{"compound": "Cu4Ge3SiSr2", "space_group": "P-4m2, no. 115", "method": "DFT-r2SCAN", "atomic volume [Å^3/atom]": 18.1}
{"compound": "Al2S8Zn5", "space_group": "I-4m2, no. 119", "method": "DFT-r2SCAN", "band-gap shift per unit pressure [meV/GPa]": 88.4, "calculated dE_g/d ln V [eV]": -5.81, "calculated aV (lowest direct gap) [eV]": -5.81, "bulk modulus [GPa]": 65.7}
{"compound": "GaPSe2S2", "space_group": "P1", "method": "r²SCAN + spin-orbit coupling", "valence-band spin splitting [meV]": 5, "valence-band spin-splitting strength αv [eV Å]": 0.13, "conduction band spin-splitting energy [meV]": 0.00, "SOC-induced spin-splitting parameter α (conduction band) [eV Å]": 0.05}
{"compound": "Ge3NiPt2", "space_group": "C2/m, no. 12", "method": "DFT-r2SCAN", "energy width ΔE of the hyperbolic window [eV]": 0.00, "average interband ε₂ between 800 and 2500 nm": 32}
{"compound": "BaPdAuIn", "space_group": "R3m", "method": "DFT-r2SCAN", "elastic tensor component C11 [GPa]": 104, "elastic tensor component C12 [GPa]": 54.6, "elastic tensor component C13 [GPa]": 29.2, "elastic tensor component C33 [GPa]": 68.2, "elastic tensor component C44 [GPa]": 15.8, "elastic tensor component C14 [GPa]": -1.6}
{"compound": "MoNb4W5", "space_group": "P4/mmm, no. 123", "method": "DFT-r2SCAN", "heat of formation [eV/atom]": -0.04}
{"compound": "Au10CaSn", "space_group": "Pmmm, no. 47", "method": "DFT-r2SCAN", "worst-axis resistivity scaling figure of merit ρ0 × λ [×10⁻¹⁶ Ω m²]": 20.4}
{"compound": "InMgSm", "space_group": "P-62m, no. 189", "method": "DFT-r2SCAN", "Mg–In nearest-neighbor distance [Å]": 2.95, "Sm–In nearest-neighbor distance [Å]": 3.27}